Computed values

formula	symmetry	theory	result
GaCo3	#194	DFT (r2SCAN)	magnetization M 1.2 Bohr magnetons per atom
InZrRh2	#225	DFT (r2SCAN)	Rh 4d projected DOS at the Fermi level (states/eV per Rh atom) 0.82; Zr 4d projected DOS at the Fermi level (states/eV per Zr atom) 0.55; In 5s projected DOS at the Fermi level (states/eV per In atom) 0.025; In 5p projected DOS at the Fermi level (states/eV per In atom) 0.43